DFT results

[r2SCAN+rVV10] Hf2TiC2 (Fddd): magnetic moment = 0.00 μB/atom
[r²SCAN] Sc2Ta3Ge4 (Pnma), (011) face: surface energy = 1.92 J/m2
[r²SCAN] ZrMoSi (Pnma), (001) face: surface energy = 2.53 J/m2
[r²SCAN] rock-salt yttrium phosphide, (100) face: work function = 4.05 eV
[r²SCAN] ZrVFe (Amm2), (311) face: surface energy = 2.32 J/m2
[r²SCAN] Ca2MoO5 (C2): formation energy = -2.81 eV/atom
[HSE] Ca2Al2O5 (Ima2): complexity factor of the electrons in HSE06 = 1, electron mass in HSE06, in the lightest direction = 0.47 mₑ, electron mass in HSE06, in the heaviest direction = 0.50 mₑ, least vertical distance from the electrons' band to the next, near its edge, in HSE06 = 1.98 eV, assured complexity factor of the electrons in HSE06 = 1, assured density-of-states mass of the electrons in HSE06 = 0.48 mₑ
[r²SCAN] Ti2Sn3O10 (P-421m): density = 5.93 g/cm³, energy above competing phases = 23 meV/atom, cohesive energy = 5.60 eV/atom
[r²SCAN] SrZnO2 (strontium zinc oxide) (Pnma), (102) face: surface energy = 1.17 J/m2
[r2SCAN+rVV10] ordered Hg0.25Cd0.75Te (P-4m2): mean surface energy of the equilibrium shape = 0.31 J/m², share of the equilibrium shape on its main form of face = 37 %, flatness of the equilibrium shape = 1.498, elongation of the equilibrium shape = 1, sphericity of the equilibrium shape = 0.88, formation energy of a 5 nm particle = -0.333 eV per atom
[r²SCAN] Sc2(HPO3)3 (Pnma): calculated least direct gap = 4.85 eV
[r²SCAN] c-Zr3N4 (I-43d), (411) surface (remark: may be polar): surface energy = 2.24 J/m2
[r2SCAN+rVV10] NaAg8Al4 (I4/mmm): shear modulus = 36 GPa, Young's modulus = 96 GPa
[r²SCAN] KLiSe2O7 (P-1): density = 3.34 g/cm³, energy above competing phases = 1 meV/atom, cohesive energy = 3.69 eV/atom
[the study of doping limits (r2SCAN, against HSE06's band edges)] K2PbO2 (P-1): n-type doping limit below the conduction-band bottom = -0.18 eV, p-type doping limit above the valence-band top = 0.19 eV
[HSE] KTbTe2 (R-3m) (remark: 4f levels left out): calculated least direct gap = 2.97 eV, calculated band gap with spin-orbit coupling = 1.65 eV